Computed values

CHCHCHCHCCHC* → CCHCHCHCCHC* + H* on Ru(10-11) by optB88-vdW//rev-vdW-DF2 (remark: not checked against measurements) → reaction energy with each species adsorbed separately -0.57 eV
the reaction NH3* + O* → NH2* + OH* on Mo(111) by optB88-vdW//rev-vdW-DF2 (remark: not checked against measurements) → reaction energy with each species adsorbed separately -0.10 eV